{"compound": "β-Ga2O3", "space_group": "C2/m", "system": "In on Ga's site next to a vacancy of Ga, charge -1, spin 1, on the Ga site with 4 O at a mean 1.84 Å and the Ga site with 6 O at a mean 2.00 Å, about Cs symmetry, nucleus: In with 6 O at 2.08 to 2.23 Å, part of the defect, 3.51 Å from the atom with the most spin", "method": "PBEsol on HSE06 geometries", "remark": "the isotropic part lacks core polarization", "¹¹⁵In isotropic hyperfine constant [MHz]": -1.81, "¹¹⁵In dipolar hyperfine coupling T (A∥ = A_iso + 2T) [MHz]": 0.13}
{"compound": "bixbyite In2O3", "space_group": "Ia-3", "system": "Mo on In's site next to interstitial O, charge 0, spin 1/2, on the In site with 6 O at a mean 2.19 Å, about C1 symmetry, nucleus: In with 6 O at 2.13 to 2.31 Å, 3.31 Å from the atom with the most spin", "method": "PBEsol on HSE06 geometries", "remark": "the isotropic part lacks core polarization", "¹¹⁵In isotropic hyperfine constant [MHz]": 233, "¹¹⁵In dipolar hyperfine coupling T (A∥ = A_iso + 2T) [MHz]": 4.31}
{"compound": "zinc-blende InP", "space_group": "F-43m", "system": "In on P's site, charge +1, spin 3/2, about Td symmetry, nucleus: In with 4 In at 2.84 to 2.85 Å, part of the defect and with the most spin", "method": "HSE06", "remark": "the isotropic part lacks core polarization", "¹¹⁵In isotropic hyperfine constant [MHz]": -233, "¹¹⁵In dipolar hyperfine coupling T (A∥ = A_iso + 2T) [MHz]": 0.00}
{"compound": "wurtzite GaN", "space_group": "P63mc", "system": "In replacing Ga next to Mn replacing Ga (In_Ga–Mn_Ga), charge 0, spin 2, about Cs symmetry, nucleus: In with 4 N at 2.10 to 2.14 Å, part of the defect, 3.18 Å from the atom with the most spin", "method": "r2SCAN on HSE06 geometries", "remark": "the isotropic part lacks core polarization", "¹¹⁵In isotropic hyperfine constant [MHz]": 23.5, "¹¹⁵In dipolar hyperfine coupling T (A∥ = A_iso + 2T) [MHz]": 0.62}